First-principles data

Zr2Ta4C5Si (Pm), Nb substituting for Ta (6-fold site), 1 in 8 | DFT-r2SCAN | ΔE_sub: 0.1 eV
Ba2MgSn6 (P-3m1), (11-20) surface, 13.9 Å film | DFT-HSE06 | E_vac − E_F: 3.9 eV
La2Ni3P4 (P-4m2), Co substituting for Ni (site 3 of 3), 1 in 12 | DFT-PBEsol | density of states N(E) averaged over approximately E_F ± 0.4 eV: 0.446 states/eV per atom
Ti4MoC4 (I4/m, tetragonal) | DFT-r2SCAN | density of states N(E) averaged over approximately E_F ± 0.4 eV: 0.428 states/eV per atom